First-principles data

With scalar-relativistic ωB97M-V, we obtain for an isolated pair of neutral Ne and Ca atoms (lowest electronic state found, head-on collision, by centre-of-mass energy) (remark: not checked against measurements) a closest-approach distance at 1 eV of 1.996 angstrom, a closest-approach distance at 3 eV of 1.702 angstrom, a closest-approach distance at 10 eV of 1.413 angstrom, a closest-approach distance at 30 eV of 1.137 angstrom, a closest-approach distance at 100 eV of 0.816 angstrom and a closest-approach distance at 300 eV of 0.593 angstrom. With RPBE//rev-vdW-DF2, we obtain for the reaction Al(acac)(CH3)* → Al(acac)* + CH3* on Al/Co-terminated CoAl(110) (acac: acetylacetonate) (remark: the program warned about an electronic state; the top lies below the separated reactants or products) a forward activation barrier from the adsorbed reactant of -0.28 eV. Calculations on Si-O bond breaking by OH⁻(aq) in SiO$_2$ modeled as a SiF$_3$-OSi(OSiH$_3$)$_3$ cluster (with 3 extra explicit water molecules and 1 M etchant, via an associative route) with r2SCAN-D4/SMD//B3LYP-D4 (remark: this method missed its lab check) yield a ΔG(separated reactants → reactant complex) at 25 °C of 27.0 kJ mol⁻¹, a relative Gibbs energy of intermediate 1 (adduct, 25 °C, separated reactants = 0) of -85.4 kJ mol⁻¹, a Gibbs free energy of TS2 (Si–O bond formation) relative to the separated reactants at 25 °C of -54.2 kJ mol⁻¹, a ΔG of the second intermediate vs. separated reactants (adduct, 25 °C) of -62.6 kJ mol⁻¹, a G(TS3) − G(separated reactants) at 25 °C for Si–O bond breaking with 3 H transfers of -28.8 kJ mol⁻¹ and a G(product complex) − G(separated reactants) at 25 °C of -72.4 kJ mol⁻¹. Calculations on the N–Ti complex (N$_{O}$–Ti$_{Hf}$) in m-HfO$_2$ (lowest-energy structure taken separately for each charge) with r2SCAN (remark: not checked against measurements) yield a ΔV$_{rel}$ (q = +2, E$_F$ = E$_V$) of -2.5 Å³ and a relaxation volume (charge state +2, electron reservoir at the CBM) of -0.8 Å³. With scalar-relativistic r2SCAN, we obtain for a neutral O atom interacting with a neutral W atom in vacuum (tungsten projectile, oxygen target at rest, energies in the laboratory system, classical scattering by the repulsive branch of the lowest state identified) (remark: not checked against measurements) a cross-section for nuclear stopping at an energy of 1249 eV of 500 eV Å², a cross-section for nuclear stopping at an energy of 3747 eV of 951 eV Å², a cross-section for nuclear stopping at an energy of 12491 eV of 1680 eV Å² and a cross-section for nuclear stopping at an energy of 37472 eV of 2460 eV Å². Calculations on the gas-phase dissociative ionization e⁻ + SiCl(NMe2)2 → SiCl(NMe2) + NMe2⁺ + 2 e⁻ with PBE0-D3(BJ)//ωB97X-D3(BJ) (remark: not checked against measurements; a ground state's spin is unsure; the ion is taken intact, though it has a lower isomer) yield a thermochemical onset at 0 K of 10.66 eV. Calculations on the silyl-transfer reaction NbCl$_5$ + SiH$_4$ → Nb(SiH$_3$)Cl$_4$ + HCl in the gas phase with transition-state theory with Eckart tunneling on ωB97M-V//ωB97X-D3(BJ) (remark: not checked against measurements) yield a log10 per-collision reaction probability (HPL, 100 °C) of -21.4, a log10 per-collision reaction probability (HPL, 200 °C) of -17.6, a log10 per-collision reaction probability (HPL, 300 °C) of -15.1 and a log10 per-collision reaction probability (HPL, 400 °C) of -13.3. Calculations on AuLa [Cmcm] (r²SCAN geometry, a < c < b setting) with r2SCAN with spin–orbit coupling yield a specific Sharvin conductance, (111) plane of 0.439 ×10¹⁵ S/m². With harmonic transition-state theory on RPBE//rev-vdW-DF2, we obtain for the surface step Ni(NO)(ads) → Ni(ads) + NO(ads) on NiAl(110) with mixed Al/Ni termination (remark: an earlier saddle may be higher) a log10(k$_1$/s⁻¹), forward step, T = 200 °C of -0.5, a log10(k$_1$/s⁻¹), forward step, T = 300 °C of 1.5, a log10(k$_1$/s⁻¹), forward step, T = 400 °C of 3.0 and a base-10 logarithm of the per-site reverse rate constant in s⁻¹ at 300 °C and unit coverages of 11.0. With PBEsol, we obtain for CuGaZr [P6$_3$/mmc] (remark: not checked against measurements; the lattice has imaginary phonons at 295 K in one or more functionals) a specific Sharvin conductance, (0001) plane of 0.820 ×10¹⁵ S/m², a specific Sharvin conductance, (10-10) plane of 0.633 ×10¹⁵ S/m², a specific Sharvin conductance, (11-20) plane of 0.645 ×10¹⁵ S/m², a specific Sharvin conductance, (10-11) plane of 0.736 ×10¹⁵ S/m² and a mean ballistic G/A, averaged over all planes of 0.740 ×10¹⁵ S/m². Calculations on graphene-supported Re_6 cluster (unreacted with the surface) with PBEsol (remark: the same calculation in r2SCAN+rVV10 missed its lab check) yield an energy of the heaped or upright form less the flat-lying form of -3.92 eV. With rev-vdW-DF2//r2SCAN+rVV10, we obtain for the reaction Mo(NtBu)2(NMe2)2 → Mo(NtBu)2(NMe2)* + NMe2* (Mo(NtBu)2(NMe2)2 = bis(tert-butylimido)bis(dimethylamido)molybdenum) at a full inhibitor layer of ethanol (bound by EtOH → C2H5O* + ½ H2; 6.7 per nm²) on bare tungsten(110) (1.48 nm² surface unit cell) (remark: not checked against measurements; a product has no bond to the surface, and might desorb; the inhibitors move aside, over an unknown barrier) a reaction energy from the separated reactants to the adsorbed products of 1.67 eV. Calculations on the bond-breaking step (CH$_3$)$_3$CN* → CH$_3$C(CH$_2$)(CH$_3$)N* + H* on chlorine-precovered molybdenum (110), 7.1 Cl nm⁻² (1.12 nm² surface supercell) with harmonic transition-state theory on RPBE//rev-vdW-DF2 (remark: the layer rearranges into a higher form than its reference, and a lower one may exist) yield a log10(k$_1$/s⁻¹), forward step, T = 200 °C of 2.4, a log10(k$_1$/s⁻¹), forward step, T = 300 °C of 4.2, a log10(k$_1$/s⁻¹), forward step, T = 400 °C of 5.4 and a base-10 logarithm of the per-site reverse rate constant in s⁻¹ at 300 °C and unit coverages of 9.7. With r2SCAN, we obtain for S on Ru's site at the coherent twin boundary on (10-12) in Ru [P63/mmc] (remark: not checked against measurements; the reference site may not be converged; a lower structure may be missing) a segregation energy at the smaller site in the fault plane (negative = bound) of -1.481 eV. Calculations on an O atom (bonded to 4 In; 2.67 Å from the defect) at an O vacancy holding one H (charge +1; as H on metal; the missing O was bonded to 3 In and 1 Zn; nearest metals In at 2.0 Å, Zn at 2.5 Å, In at 2.6 Å, In at 2.8 Å and In at 3.0 Å) in indium zinc oxide (amorphous, 5 In per 1 Zn) with r2SCAN (remark: such values missed their lab check; a learned potential made the glass) yield a ¹⁷O quadrupolar coupling constant C_Q of -2.42 MHz and an asymmetry parameter η of the electric field gradient tensor of 0.69. Calculations on interstitial Ni in wurtzite AlN [P63mc] (charge +2, 2 unpaired electrons, no free-carrier scattering, averaged over directions) with r2SCAN + T-matrix and Boltzmann transport (remark: this method missed its lab check on dopants that give free carriers; the defect's scattering is probably a little low; leaves out scattering by the defect's spin or reorientation) yield a critical defect density n$_c$ for a 10% loss of lattice thermal conductivity (LTC) at 300 K of 5.5e+18 cm^-3 and a critical defect density n$_c$ for a 50% loss of lattice thermal conductivity (LTC) at 300 K of 7.5e+19 cm^-3.